Simulation summary

PdAu4Ag3 (space group I4/mmm) by v2-sregTM → density of states within about 0.2 eV of the Fermi level 0.314 states/eV per atom
ordered FeS₀.₂₅Te₀.₇₅ (space group P4mm, tetragonal) by r2SCAN+rVV10 → density of states within about 0.2 eV of the Fermi level 0.683 states/eV per atom, spin polarisation near the Fermi level -5.20 %, largest spin moment on one atom 2.970 μB
HfCr₃C₂N₂ (space group R3̄m, rhombohedral) by DFT (PBEsol) (remark: not the ground state) → density of states within about 0.2 eV of the Fermi level 0.847 states/eV per atom, shear modulus (Hill average) 101.3 GPa, Young's modulus (Hill average) 260.8 GPa, elastic constant C11 375.5 GPa, elastic constant C12 135.4 GPa, elastic constant C13 110.9 GPa
Hf₃VC₃N (space group Cm, monoclinic), constrained to the Ti₃VC₃N lattice by HSEsol → density of states within about 0.2 eV of the Fermi level 0.145 states/eV per atom
TaHfW2 (space group Fm-3m), on the lattice of TaNbW2 by SCAN → density of states within about 0.2 eV of the Fermi level 1.047 states/eV per atom, mean Fermi velocity 6.061 10⁵ m/s
PdCu₄Ag (space group F4̄3m, cubic), constrained to the PdCu₄In lattice by rMS-RPBEl → density of states within about 0.2 eV of the Fermi level 0.412 states/eV per atom
PbHgSi₂P₄ (space group I4̄, tetragonal) by hybrid DFT (HSE06) → density of states within about 0.2 eV of the Fermi level 0.084 states/eV per atom
W₂Ni (space group I4/mcm, tetragonal) by DFT (PBEsol) → density of states within about 0.2 eV of the Fermi level 1.002 states/eV per atom
Sr₂CoGe (space group R3m, rhombohedral), [0001] axis strained uniaxially by -2% by hybrid DFT (HSE06) → density of states within about 0.2 eV of the Fermi level 0.810 states/eV per atom
Pd₅SnAs₂ (space group Immm, orthorhombic) by r2SCAN+rVV10 → density of states within about 0.2 eV of the Fermi level 0.471 states/eV per atom
ordered CaAl₁.₅Ga₂.₅ (space group Amm2, orthorhombic), (010) biaxial strain, ε = +1% by DFT (LDA) → density of states within about 0.2 eV of the Fermi level 0.233 states/eV per atom
Mg₅AgIn (space group P4/mmm, tetragonal) by hybrid DFT (HSE06) → density of states within about 0.2 eV of the Fermi level 0.280 states/eV per atom